| Crystal | Symmetry | System | Functional | Remark | Result |
|---|---|---|---|---|---|
| SnMoS4 | Cm, no. 8 | - | rev-vdW-DF2 | - | electronic density of states near the Fermi level (within about 0.2 eV) 0.365 states/eV per atom |
| PbSi4O9 | C2, no. 5 | - | AM05 | - | computed smallest valence-to-conduction band gap at the same k-point 3.545 eV |
| KIrTe2 | P-3m1, no. 164 | - | SevenNet-0 (machine-learned potential) | - | cell volume per atom 29.3 Å^3/atom |
| C2H3CuClN | P21/m | - | r2SCAN+D3(BJ) | - | mean distance between the Cu site and its first-shell neighbors 1.808 Å |
| ScGaAl2O6 | P-3m1, no. 164 | +3% uniaxial strain along [0001], other dimensions held | DFT-r2SCAN | - | strain energy 9.150 meV atom⁻¹; uniaxial stress (+ tensile, − compressive) 10.06 GPa |
| ErPdAs2 | P4/nmm, no. 129 | - | PET-OMat-S (machine-learned potential) | not the ground state | bulk modulus 92 GPa |
| HfVF6 | I4/mmm, no. 139 | - | DFT-r2SCAN | - | largest atomic spin magnetic moment 2.687 μB |
| zincblende BeTe | - | +1.6% biaxial strain in the (111) plane | DFT-HSE06 | - | CBM effective mass 0.35 m_0 |
| Ru3ZnSi2 | P4/mmm, no. 123 | at 12 GPa | DFT-r2SCAN | - | a 2.878 Å; length of lattice vector c 8.821 Å; calculated density 9.654 g/cm^3; mean nearest-neighbour distance 2.466 Å; shortest Zn–X distance (X in the first shell) 2.596 Å; longest center-to-vertex distance in the Zn coordination polyhedron 2.922 Å |
| TiTa2NbS8 | P2/m, no. 10 | - | r2SCAN+rVV10 | - | electronic density of states near the Fermi level (within about 0.4 eV) 0.467 states/eV per atom |
| Pd3Mn7 | C2/m | - | DFT-PBEsol | doubtful | calculated density 9.128 g/cm^3; mean nearest-neighbour distance 2.554 Å; a 13.47 Å; b-axis length 3.707 Å; length of lattice vector c 5.250 Å; conventional unit cell angle β 102.4 degrees |
| ordered Cs0.5Rb1.5Cd2OSe2 | P1, no. 1 | - | DFT-r2SCAN | - | a 7.002 Å; b-axis length 7.583 Å; length of lattice vector c 8.653 Å; calculated density 5.016 g/cm^3; mean nearest-neighbour distance 2.540 Å |
| MoCo4Al5 | P4/mmm, no. 123 | - | DFT-HSE06 | - | computed energy gap 0.00 eV |
| Cd3PbSeTe3 | P3m1, no. 156 | - | GW (G₀W₀@HSE06) | - | computed energy gap 1.58 eV |
| V4AuAlC2 | P-6m2, no. 187 | - | DFT-HSE06 | - | E_form -0.56 eV/atom |
| Ag2CdGeSe3Te | Cm, no. 8 | - | DFT-PBEsol | - | computed energy gap 0.00 eV |
| CsCl-type RhIn | Pm-3m, no. 221 | +3% biaxial strain in the (001) plane, other dimensions held | DFT-r2SCAN | - | electronic density of states near the Fermi level (within about 0.2 eV) 0.537 states/eV per atom; average Fermi velocity 4.104 10⁵ m/s; strain energy 28.11 meV atom⁻¹; mean in-plane normal stress in the tension-positive convention 9.019 GPa |
| Pb3SnSeSTe2 | Pm, no. 6 | Pm order with 20% unlike pairs | vdW-DF3-opt1 | doubtful: it includes the strain energy of another functional's geometry | E_form -0.45 eV/atom |
| Sc6Bi2P | P-62m, no. 189 | - | MACE-MPA-0 (machine-learned potential) | without LO-TO splitting | maximum zone-center phonon frequency (no LO-TO splitting) 324 cm⁻¹ |
| BaCrF6 | Fm-3m, no. 225 | spins 120° spiral | DFT-r2SCAN | - | electronic density of states near the Fermi level (within about 0.4 eV) 0.525 states/eV per atom; largest atomic spin magnetic moment 1.668 μB |
| ordered Mg0.6Hg0.2Zn0.2Te | R3m, no. 160 | - | DFT-r2SCAN | - | computed energy gap 1.09 eV |
| CaPdSn6 | P4/mmm, no. 123 | - | DFT-r2SCAN | - | E_form -0.17 eV/atom |
| KIn3As2Se2 | P-4m2, no. 115 | - | PET-MAD-S 1.6 (machine-learned potential) | - | E_form -0.69 eV/atom |
| Co3Ni | I4/mmm, no. 139 | - | PET-OMat-S (machine-learned potential) | - | lowest Γ-point phonon frequency excluding acoustic modes (imaginary reported as negative) 154.9 cm⁻¹ |
| Sr2ZnNSb | P21/m, no. 11 | - | SevenNet-0 (machine-learned potential) | without LO-TO splitting | maximum zone-center phonon frequency (no LO-TO splitting) 516 cm⁻¹ |
| FeGaO4 | I41md | -0.8% biaxial strain in the (001) plane | DFT-r2SCAN | - | largest atomic spin magnetic moment 2.290 μB; strain energy 1.442 meV atom⁻¹; mean in-plane normal stress in the tension-positive convention -3.076 GPa |
| AuIn2 | I4/mcm | - | HSE12s | - | electronic density of states near the Fermi level (within about 0.2 eV) 0.304 states/eV per atom |
| Mg3Cd2ZnSe6 | P-4m2, no. 115 | - | DFT-PBEsol | - | E_form -0.90 eV/atom |
| Nb2TiWC4 | P3m1 | - | vdW-DF3-opt2 | - | electronic density of states near the Fermi level (within about 0.2 eV) 0.559 states/eV per atom |
| La3In3ZrTe8 | R-3m, no. 166 | on the lattice of Y3In3ZrTe8 | mTASK | - | electronic density of states near the Fermi level (within about 0.4 eV) 0.087 states/eV per atom |
| ordered Cd0.5Zn0.5S0.5Se0.5 | P63mc, no. 186 | +1% biaxial strain in the (10-10) plane | PET-OMAD-S+D3(BJ) (machine-learned potential) | - | cell volume per atom 23.0 Å^3/atom |
| NbV3Ge8 | Immm, no. 71 | - | DFT-r2SCAN | - | E_form -0.11 eV/atom |